With DFT (PBEsol), we obtain for HfNb2C in Cmmm an average volume per atom of 16 A^3/atom.
With SOGGA, we obtain for Pt2AuCu5 in I4/mmm, No. 139 an average volume per atom of 13 A^3/atom.
With r2SCAN+D3(BJ)-ATM, we obtain for Ba2Au2Zn in Immm, No. 71 a mean density of states in a window of roughly ±0.2 eV centred on E_F of 0.457 states/eV per atom.
Calculations on ordered Sn0.5Ge0.25Si0.25 in Pmm2, No. 25 with hybrid DFT (HSE06) yield an average volume per atom of 28 A^3/atom.
With BEEF-vdW, we obtain for ordered BaPtZn0.25Cd0.75 in Imm2, No. 44 a ΔH_f of -0.7 eV per atom.
Calculations on Sc4SnO8 in C2/m with DFT (r2SCAN) yield a density of 4.020 g cm⁻³, a mean nearest-neighbor separation of 2.001 Å, a length of lattice vector a of 12.94 Å, a unit cell dimension b of 3.263 Å, a lattice constant c of 10.17 Å and an angle between the a and c axes of the conventional cell of 124.9 deg.
With DFT (r2SCAN), we obtain for CaCd2GaAl in C2, No. 5 a length of lattice vector a of 6.065 Å, a unit cell dimension b of 12.12 Å, a lattice constant c of 4.247 Å, a density of 5.391 g cm⁻³, a mean nearest-neighbor separation of 2.765 Å and a mean Cd–neighbor distance (5 nearest neighbors) of 2.799 Å.
With DFT (r2SCAN), we obtain for HfTaCSb in P6_3mc, No. 186 a phonon-limited in-plane resistivity ρ_ab at 300 K of 15.58 μΩ-cm, a c-axis resistivity due to electron-phonon scattering at 300 K of 22.35 μΩ-cm, a λ_ep of 0.183 and an electron MFP at 300 K of 18.06 nm.
Calculations on CsKOsO4 in I-4, No. 82 (same cell size and shape as CsRbOsO4) with HISS+SOC yield a min. optical phonon freq. at Γ (imag. as negative) of 48.43 cm^-1.
Calculations on Co3Ga in I4/mmm, No. 139 with hybrid DFT (HSE06) yield a calculated bandgap of 0.0 eV.
Measurements on OsSi2 (Cmce) find a formation enthalpy of -24.6 kcal/mol (298 K). Calculations on osmium disilicide in Fm-3m, No. 225 with SCAN yield a ΔH_f of -0.1 eV per atom.
Calculations on CaZn2In in P4/mmm with PET-OMAD-S (machine-learned potential) yield a polycrystalline shear modulus in the Voigt-Reuss-Hill approximation of 24.11 GPa, a VRH-averaged elastic modulus E of 61.51 GPa, a C11 of 72.02 GPa, a C12 of 25.65 GPa, a C13 of 38.26 GPa and a C33 of 63.24 GPa.